DFT results

r2SCAN + Kubo-Greenwood on PBEsol geometries predicts that randomly placed Si atoms on Mo sites in Mo2N (space group I41/amd) (12.0 per 100 lattice sites, or 18% of the Mo sites, atoms at rest, averaged over directions) (remark: not checked against measurements; the perfect host distorts too; even the perfect host changes shape in PBEsol, so it may not keep this structure; a cell changed shape, which a film might not allow) has a residual electrical resistivity of 147 micro-ohm cm and a specific residual resistivity of the defects ρ0/c of 12 μΩ cm per % of sites.
r2SCAN+rVV10 gives one Ir adatom at the A step of Ru(0001), the step with a square microfacet (remark: the slab's magnetism may be an artefact) an energy at the lower step edge relative to the terrace of -1.296 eV.
B3LYP-D4/C-PCM predicts that the aqueous Al(OH)2(H2O)-SbH2 + H3PO4 reaction (Al–Sb cleavage, AlSb cluster model) (3 further explicit waters, etchant at 1 mol/L, a path on which the metal first binds the new group) (remark: this method missed its lab check; the metal has fewer neighbors than in many solids, so may react far more easily than its film; the metal may hold too few waters; ωB97M-V's barriers on metals are below measured ones) has a Gibbs free energy increase at 25 °C between the two points that define the ωB97M-V barrier of 43.1 kJ mol⁻¹.
PBEsol ΔSCF on r2SCAN+rVV10 geometries predicts that a surface O atom (bonded to 2 Al, and to C of the adsorbate; accepting an H bond from O; level with the adsorbate-free surface's top heavy atom) beside reacted CH2 (turned into CH3 (with H from the slab, on O)) on hydroxylated α-Al2O3 (0001) facet with bridge-bonded OH at a surface concentration of 15.3/nm² (coverage 0.73 per nm²) (remark: other products may be lower) has an O 1s binding energy (referenced to the vacuum level of the adsorbate-free surface, calibrated to one measured line) of 535.68 eV and a ΔEB(O 1s) relative to the substrate line of 1.34 eV.
PW6B95-D3(BJ)//ωB97X-D3(BJ) (ωB97X-V for some structures) gives gas-phase HI activation by Ru(C6H6) through oxidative addition to yield RuH(C6H6)I (remark: the same calculation in ωB97M-V missed its lab check on transition metals' reaction enthalpies) a 298 K reaction enthalpy of -253.9 kJ mol⁻¹.
r2SCAN+rVV10 predicts that tetragonal (P42/nmc) Hf0.5Zr0.5O2 co-doped with 12.5 at.% La and 12.5 at.% Nb (cation basis) (stress-free, one quasi-random Hf12Zr12La4Nb4O64 cell) (remark: the tetragonal cell is distorted, and is tetragonal only on average) has a mean BEC of La of 4.30 e, a mean BEC of Hf of 5.36 e, a mean BEC of Zr of 5.43 e, a mean BEC of Nb of 5.97 e and a mean BEC of O of -2.66 e.
DFT (PBEsol) gives orthorhombic SrIrIn4 (space group Pmma) (r2SCAN structure, axes b < c < a) a ballistic conductance per unit area across the (111) plane of 0.289 ×10¹⁵ S/m².
HSE06 hybrid DFT predicts that hexagonal Li5Ni3N3 (space group P-62m) (remark: not checked against measurements; this method has a lower state, which isn't used) has a ballistic conductance per unit area across the (0001) plane of 1.28 ×10¹⁵ S/m², a ballistic conductance per unit area across the (10-10) plane of 0.120 ×10¹⁵ S/m², a ballistic conductance per unit area across the (11-20) plane of 0.125 ×10¹⁵ S/m², a ballistic conductance per unit area across the (10-11) plane of 1.09 ×10¹⁵ S/m² and a ballistic conductance per area, mean over all planes of 0.652 ×10¹⁵ S/m².
PBE0-D3(BJ)//ωB97X-D3(BJ) predicts that the gas-phase dissociative electron attachment e⁻ + SiI(OMe)3 → Si(OMe)3⁻ + I (remark: not checked against measurements) has a 0 K thermochemical limit for the reaction of 2.27 eV.
r2SCAN-D4//rev-vdW-DF2 predicts that the sublimation of Sn2F4 (molecules joined by long bonds, space group C2/c, 4 formula units per primitive cell) (remark: the same calculation in rev-vdW-DF2 missed its lab check on differences between like compounds) has a static-lattice sublimation energy of 183.0 kJ mol⁻¹, an enthalpy change on sublimation at 298 K of 179.6 kJ mol⁻¹ and a ΔE_disp (D4 part of the static sublimation energy) of 32.7 kJ mol⁻¹.
rev-vdW-DF2//r2SCAN+rVV10 gives the reaction O-H* + Ru(dmbd)(CO)3 → O-Ru(CO)3(dmbd·H)* (Ru(dmbd)(CO)3 = tricarbonyl(2,3-dimethylbutadiene)ruthenium) at a full inhibitor layer of trimethoxy(propyl)silane (bound by Si(nPr)(OMe)3 + H* → SiC5H13O2* + CH4O; 2.8 per nm²), less one molecule per cell, on amorphous SiO2 with 4.1×10¹⁴ OH/cm² (1.45 nm² cell) (remark: not checked against measurements; an unconfirmed saddle; one patch of a glass that a learned potential made; the slab has a lower form) a transition-state energy referenced to the reactants at infinite separation of 1.29 eV and an activation barrier from the adsorbed state of 2.15 eV.
HSE06 on r2SCAN geometries gives an In atom (bonded to 6 O; 2.65 Å from the defect) at interstitial H (charge +1; as a hydroxyl; nearest metals In at 2.4 Å, In at 2.7 Å, Zn at 2.8 Å, Ga at 2.8 Å and In at 2.9 Å) in amorphous InGaZnO4 (remark: such values missed their lab check, which had only other elements; a learned potential made the glass) a QCC C_Q for In-115 of 159 MHz.
HSE06 on r2SCAN geometries gives an In atom (with a share of the trapped electrons; neighbours O at 2.14, 2.18, 2.32, 2.33 and 2.36 Å; nearest metal Ga at 2.64 Å; 5.54 Å from the defect) at an O vacancy holding one H (charge -1; as H on metal; the missing O was bonded to 2 In and 1 Ga; nearest metals In at 1.8 Å, In at 2.2 Å, Ga at 2.9 Å, Ga at 3.2 Å and Ga at 3.2 Å) in amorphous In-Ga-O with In:Ga = 2:1 (remark: such values missed their lab check, which had only other elements; a learned potential made the glass; it may ionize in a larger cell; metals trap two of the electrons, and in HSE06 such forms are almost never as stable as charge +1) a QCC C_Q for In-115 of -339 MHz and an EFG asymmetry parameter η of 0.34.
rev-vdW-DF2 predicts that a supported cluster of 4 ruthenium atoms on bare β-Si3N4(0001) (unreacted with the surface) (remark: the same calculation in r2SCAN+rVV10 missed its lab check; the surface is metastable, as it has a lower form) has an energy of the heaped or upright form less the flat-lying form of 0.79 eV.
ωB97M-V//ωB97X-D3(BJ) gives gaseous RuF4 (name: ruthenium tetrafluoride) a singlet–quintet electronic energy gap, E(singlet) − E(quintet) of 0.40 eV and a triplet–quintet electronic energy gap, E(triplet) − E(quintet) of 0.45 eV.
HSE06 hybrid DFT predicts that a boron vacancy in cubic BN (boron nitride) (space group F-43m) (in its lowest form at each charge) (remark: not checked against measurements) has a defect relaxation volume for q = 0 of 1.3 Å3, a rate of change of formation energy with (001) in-plane biaxial tensile strain at charge 0 of -53 meV/% and a slope of defect formation energy vs. axial tensile strain, uniaxial stress in the [110] direction, q = 0 of -27 meV/%.
ωB97M-V/SMD//B3LYP-D4 gives the wet chemical oxidation of the Ge-Si bond in SiGe (cluster model GeH2(OH)-SiH3) by aqueous H2O2 (3 further explicit waters, etchant at 1 mol/L, multistep oxidation) (remark: this method missed its lab check) a ΔG of the reactant complex vs. separated reactants (25 °C) of 22.9 kJ mol⁻¹, a ΔG_TS1 vs. isolated reactants (Si–O bond making plus 2 H transfers, T = 25 °C) of 87.0 kJ mol⁻¹, a G(intermediate) − G(separated reactants) with the bond still intact at 25 °C of 57.7 kJ mol⁻¹, a Gibbs energy of the second transition state relative to the separated reactants (Ge-O forms, Ge-Si breaks, O-O breaks and 2 H transfers, 25 °C) of 95.7 kJ/mol and a G(product complex) − G(separated reactants) at 25 °C of -431.3 kJ mol⁻¹.
r2SCAN meta-GGA predicts that the tetragonal P42/nmc phase of HfO2 with 3.12% of the O sublattice left vacant without charge compensation (stress-free, Hf32O62 cell) (remark: the same calculation in r2SCAN+rVV10 missed its lab check; functionals disagree widely) has an εr^S (static, mean) of 95.3, a smallest principal component of the clamped static dielectric tensor of 18.2, an ε2^S (static, ε1^S ≤ ε2^S ≤ ε3^S, principal values) of 117.7 and a highest principal component of the static clamped-strain permittivity of 149.9.
r2SCAN+rVV10 predicts that CH2 adsorbed on hydroxylated anatase TiO2(001), with 4.7 terminal OH per nm² (coverage 0.78 per nm², intact) (remark: the real surface's reconstruction is left out; at best metastable, as a reacted form is lower in r2SCAN+rVV10) has an E_def(surface) of 0.85 eV, an adsorbate deformation energy of 0.15 eV, an interaction energy (E_int) of the distorted fragments, adsorbate and surface of -3.36 eV, a non-local van der Waals contribution to the adsorption energy of -0.13 eV, a ΔZPVE upon adsorption of 0.25 eV and a maximum harmonic frequency of the adsorbate of 3145 cm-1.
transition-state theory on rev-vdW-DF2//r2SCAN+rVV10 gives the reaction RuO4 → RuO3* + O* on model ruthenium native oxide, disordered RuO2 on Ru(0001), OH density 3.8 per nm² (1.57 nm² cell, gas at 10 Pa) (remark: this method missed its lab check on sticking probabilities; a structure isn't fully relaxed; includes a rearrangement of the surface; its electronic state is in doubt; one patch of a glass that a learned potential made; the product can fall back, so it assumes a further step that takes 1 s; with estimated vibrations) a log10 of net reaction events per site per second at 150 °C, disregarding competing reactions of -6.4, a log10 of net reaction events per site per second at 250 °C, disregarding competing reactions of -5.3, a log10 of net reaction events per site per second at 350 °C, disregarding competing reactions of -5.4 and a log10 of net reaction events per site per second at 450 °C, disregarding competing reactions of -6.6.
PBEsol ΔSCF on r2SCAN+rVV10 geometries predicts that an F atom (bonded to C, and to Hf of the surface) of intact adsorbed CHF3 on a-HfO2 with OH coverage of 6.7 nm⁻² (coverage 0.84 per nm²) (remark: not checked against measurements; one small patch, and a learned potential made the glass) has a F 1s core-level shift (CLS) from the line of F bound to C in gas-phase CHF3 of -1.56 eV.
r2SCAN-D4//ωB97X-D3(BJ) gives the gas-phase dissociative ionization e⁻ + SiHMe2 → SiMe2⁺ + H + 2 e⁻ (remark: not checked against measurements) a 0 K thermochemical limit for the reaction of 10.52 eV.
DFT-LDA gives Pca21-phase HfO2 in which Si fills adjacent cation planes normal to b in turn, on 6.25% of the cation sites (stress-free, Hf30Si2O64 cell, single domain, axis 1 the long one and 3 along the polarization as counted from fluorite) (remark: not checked against measurements; linear only in small strains) an elastic modulus C11 of 358 GPa, an elastic modulus C22 of 410 GPa, an elastic modulus C33 of 405 GPa, an elastic modulus C23 of 147 GPa, an elastic modulus C13 of 120 GPa and an elastic modulus C12 of 158 GPa.
r2SCAN meta-GGA gives a periodically ordered alloy containing 1 Ge_Si per 32 Si lattice sites in Si (silicon) (space group Fd-3m) (neutral Si31Ge cell of symmetry I-43m, in tension along [111], other stresses relaxed) a transverse strain ε⊥ orthogonal to [1-10] and the load under an applied tensile strain of 15% of -1.5 %, a transverse strain ε⊥ orthogonal to [1-10] and the load under an applied tensile strain of 17.5% of -1.6 %, a transverse strain ε⊥ orthogonal to [1-10] and the load under an applied tensile strain of 20% of -1.7 % and a transverse strain ε⊥ orthogonal to [1-10] and the load under an applied tensile strain of 22.5% of -1.7 %.
transition-state theory on r2SCAN+rVV10 gives the reaction HfCl4 → HfCl3* + Cl* at a full inhibitor layer of trimethoxy(propyl)silane (bound by Si(nPr)(OMe)3 → SiC6H15O3* + ½ H2; 1.8 per nm²) on Pt(111) (clean surface) (1.67 nm² cell, gas at 10 Pa) (remark: not checked against measurements; from a constrained structure, not a true saddle; the top may be a constrained point on the way into the layer; with estimated vibrations) an Arrhenius activation energy of the reaction from the adsorbed state at 250 °C of 0.50 eV, a log10 of the forward prefactor in s⁻¹ at 250 °C, with the adsorbed state as the initial state of 13.5, a log10 of the surface reaction rate constant relative to the adsorbed state, k in s⁻¹, T = 250 °C of 8.6, a log10 kr (reverse reaction, kr in s⁻¹) at 250 °C of 9.2 and a log10 of the site-normalized forward reaction rate in s⁻¹ at 250 °C, treating the reaction as irreversible of 4.1.
DFT (PBEsol) predicts that the band of the Si-H stretch of SiH bonded to Ge and two Si (one mode per cell) at the reacting site after the step GeH4(g) → GeH3* + H* (at the two atoms of one dimer (bare Si and bare Si)) on clean Si0.75Ge0.25(001)-2×1 (2.4 nm² cell) (remark: the product may have lower forms) has an average bond length for the stretching mode of 1.508 Å.
r2SCAN meta-GGA predicts that a titanium atom occupying a silicon lattice site in 4H-silicon carbide (4H polytype, quasi-cubic (k) Si site, neutral) has an on-site spring constant k_min of titanium in the most compliant direction of 21.0 eV/Å², a Ti self-force constant in the principal direction of intermediate stiffness of 25.8 eV/Å² and a maximum principal value of the onsite force-constant tensor Φii of the titanium atom of 25.8 eV/Å².
HISS predicts that an N dangling bond (backed by two Ga and one Al) near the interface of SiO2 on the polar faces of Al0.25Ga0.75N (0.8 Å into the Al0.25Ga0.75N from interface 2, the N face, (000-1), of Al0.25Ga0.75N against SiO2, total charge 0, reaction: N• + H2 → N-H + H) (remark: one path at one site in one model; not checked against measurements) has a relative energy of the transition state (zero: separated neutral dangling bond and H2 gas molecule) of 0.63 eV, an energy change from the isolated neutral dangling bond and gaseous H2 to the final state of -0.14 eV and a reaction energy from isolated reactants to isolated products of -0.47 eV.
r2SCAN+rVV10 predicts that the polar Pca2₁ phase of HfO2 with 6.25 cat.% La and 3.12 cat.% Mo (stress-free, one quasi-random Hf29La2MoO64 cell, uniform polarization reversal through the tetragonal structure) (remark: not checked against measurements) has an energy barrier to polarisation reversal, ΔEb of 49.7 meV per formula unit, a ΔE(reversed − initial), same dopant site occupancy of -11.8 meV per formula unit and a half of the polarisation reversal 2P_s along the c-axis of 51.5 μC cm⁻².
scalar-relativistic r2SCAN gives an isolated neutral Ag–Ba atom pair (lowest electronic state found) an energy of the highest occupied orbital at an internuclear distance of 0.35 Å of -1.85 eV, an energy of the highest occupied orbital at an internuclear distance of 0.4 Å of -2.17 eV, an energy of the highest occupied orbital at an internuclear distance of 0.45 Å of -4.02 eV, an energy of the highest occupied orbital at an internuclear distance of 0.5 Å of -5.30 eV, an energy of the highest occupied orbital at an internuclear distance of 0.6 Å of -4.55 eV and an energy of the highest occupied orbital at an internuclear distance of 0.7 Å of -3.81 eV.
ωB97X-D3(BJ) predicts that gaseous Si(vinyl)3⁺ (singlet, cation of: trivinylsilicon) has a central atom–ligand distance d(Si–C) of 1.807 Å and a ∠C–Si–C of 120 °.
r2SCAN+rVV10 predicts that sphalerite-type GaN with Gd occupying 4.17% of the cation sublattice (stress-free, one quasi-random Ga46Gd2N48 cell) has an effective coordination number of gallium of 4.0, an average bond length lav of Ga of 1.949 Å, an effective coordination number of gadolinium of 4.0, an average bond length lav of Gd of 2.214 Å, an effective coordination number of nitrogen of 3.9 and an average bond length lav of N of 1.953 Å.